A (100)-cut slab of HfRhSi (≈13-Å-thick layer) was studied in HISS, where its work function equals 2.86 eV.
The (010) surface of Sc2ZrCoCu2Al3 (space group Amm2) (17.0 Å film) was studied in GGA-PBEsol, where its near-Fermi-level density of states (DOS, window half-width ≈ 0.2 eV) equals 0.907 states/eV per atom.
Within r²SCAN, a (110)-cut slab of ScZr4N5 (~10 Å thick ({210} of the parent cubic lattice), outermost N replaced by O) is found to have a work function of 2.65 eV.
Within GGA-PBEsol, Mg2FeGa3(10-10) surface (space group P6_3/mmc) (9.0-Å-thick slab) is found to have a work function of 3.79 eV.
Within HSE, the (010) surface of Ta2Co3Cu3 (space group Cm) (3.6 Å film) is found to have a net magnetization of 0.30 μB/atom.
Within revM11, a substitutional La impurity at the Sr site in SrCuW2O8 (space group P-1) (1 out of 4) is found to have a net spin magnetic moment per cell of 3 μ_B and a maximum atom-resolved spin moment of 0.748 μ_B.
Within HSE, the (100) surface of AuAg2SiSe4 (space group I-42m) (5.8 Å film) (remark: doubtful: it includes the strain energy of another functional's geometry) is found to have a surface energy σ of 0.26 J/m².
Within PET-MAD-S 1.6 (machine-learned potential), a neutral S antisite on the Se site (site 2 of 2) in Ge6S3Se2Te (space group Cm) (36-atom supercell, referenced to the pure elements) (remark: doubtful: it relaxed to a cell whose proportions differ from the given one's by over 8%) is found to have a defect formation enthalpy ΔH_f of -0.07 eV.
A substitutional Sn impurity at the Ge site in BaIn4Ge2 (space group P4_2/mnm) (1 out of 8) was studied in LDA, where its near-Fermi-level density of states (DOS, window half-width ≈ 0.4 eV) equals 0.465 states/eV per atom.
Within OFR2, a substitutional In impurity at the Mn site in Tl2MnSnCl6 (space group R-3) (1 out of 4) (remark: not the ground state; doubtful: the moment doesn't fit the electron count, so bands are partly filled on this k-mesh) is found to have a net spin magnetic moment per cell of 15 μ_B and a maximum atom-resolved spin moment of 4.442 μ_B.
Within r²SCAN+D3(BJ), an isolated sheet of AgAuCl4 (silver tetrachloroaurate) (space group C2/c) (thickness 1 layer) is found to have a theoretical band-gap energy of 1.11 eV.
Within r²SCAN+D3(BJ), the (100) surface of Mg2ScZn (space group I4/mmm) (11.3 Å film) is found to have a work function of 3.67 eV.
Within HSE, Ca2Pt7GaSi3 (space group I-4m2) is found to have a near-Fermi-level density of states (DOS, window half-width ≈ 0.4 eV) of 0.212 states/eV per atom.
The (010) surface of Ag2GeS2Te (space group Imm2) (5.9 Å film) was studied in HISS, where its EA equals 4.23 eV.
Within r²SCAN+SOC, a neutral Cl vacancy (next to 1 Cu and 1 Pd) in Cs2PdCuCl6 (space group I4/mmm) (simulation box of 30 atoms) is found to have a near-Fermi-level density of states (DOS, window half-width ≈ 0.4 eV) of 0.259 states/eV per atom.
LaRhGe2 (space group Cmcm) was studied in HSE, where its near-Fermi-level density of states (DOS, window half-width ≈ 0.4 eV) equals 0.400 states/eV per atom.
Within r²SCAN, a (001)-cut slab of ordered Sc0.6Ga0.4N (~8 Å thick ({110} of the parent cubic lattice), outermost N replaced by Sb) is found to have a work function of 4.91 eV.
SrRhGa3(100) surface (space group I4mm) (8.7-Å-thick slab) was studied in r²SCAN+SOC, where its theoretical band-gap energy equals 0.00 eV.
In substituting for Cd (site 4 of 4) in Cd2ZnS2Te (space group P3m1) (25% In) was studied in r²SCAN, where its lattice parameter along the a axis equals 4.275 Å, its cell parameter along the c axis equals 20.60 Å, its average bond length at the dopant site (4 nearest neighbors) equals 2.618 Å and its change in cell volume per atom equals 2.828 %.
Within r²SCAN+SOC, rocksalt strontium polonide(001) surface (6.8-Å-thick slab) is found to have a theoretical lowest direct bandgap of 1.711 eV.
AgGaOS(001) surface (space group P2_1/c) (5.8-Å-thick slab) was studied in HSE, where its theoretical lowest direct bandgap equals 3.248 eV.
Within GGA-PBEsol, Sc5Au4In(101) surface (space group P4/mmm) (9.9-Å-thick slab) is found to have a surface energy σ of 1.55 J/m².
Within HSE, Fr4NaAg3S4 (space group C2/m) (remark: doubtful: it includes the strain energy of another functional's geometry) is found to have an energy relative to the composition-weighted average of FrAgS and FrNaS in their Cmcm forms of -0.907 meV/atom.
A substitutional Al impurity at the Ga site (site 3 of 3) in Ca2Zn3Ga4Si (space group C222) (1 out of 12) was studied in HISS, where its near-Fermi-level density of states (DOS, window half-width ≈ 0.4 eV) equals 0.192 states/eV per atom.
A substitutional Mg impurity at the Sc site (site 2 of 2) in Sc4ZrPd5 (space group P4/mmm) (x_Mg = 5%) was studied in GGA-PBEsol, where its near-Fermi-level density of states (DOS, window half-width ≈ 0.4 eV) equals 0.777 states/eV per atom.
ordered Ge0.4Si0.6(110) surface (space group C2/c) (hydrogen-terminated film, 9.4 Å thick) was studied in LAK, where its theoretical band-gap energy equals 1.88 eV.
Within PET-OMAD-S (machine-learned potential), Nb8Mo6IrRu (space group Fmmm) is found to have a G_H of 76.51 GPa, a VRH Young's modulus of 205.1 GPa, a largest normal-mode wavenumber at the simulation cell's Brillouin-zone center of 251.9 cm-1, an energy relative to the composition-weighted average of Nb4Mo3Ru and Nb4Mo3Ir in their Pmmm forms of -0.361 meV/atom, a Hill-averaged Poisson ratio of 0.341 and a longitudinal acoustic velocity (polycrystalline average) of 5.520 km s⁻¹.
Within r²SCAN+rVV10, a substitutional Ag impurity at the Rh site in ScRhPtSn (space group I-4m2) (1 out of 8) is found to have an energy of substitution of 1.51 eV.
A substitutional Al impurity at the Sn site in TiSnTaSe6 (space group P3m1) (1 out of 4) was studied in LDA, where its near-Fermi-level density of states (DOS, window half-width ≈ 0.4 eV) equals 0.412 states/eV per atom.
Within r²SCAN, Ti2NbMoC4(11-20) surface (space group R-3m) (4.6-Å-thick slab) is found to have a surface energy σ of 3.43 J/m².
A (100)-cut slab of Y2Ge3N4O3 (roughly 8 angstroms thick, using the ordered phase's crystallographic axes) was studied in LDA, where its EA equals 3.98 eV.
Within r²SCAN, Ca2PdCuAl4 (space group Amm2) is found to have a formation enthalpy of -0.54 eV/atom.